First-principles data

At the r²SCAN+U level, MoNbO₄ (space group P2₁2₁2) shows a formation energy of -2.55 eV per atom.
According to r²SCAN+U, VTaTiO₆ (space group I4₁md) has a formation energy of -3.07 eV per atom.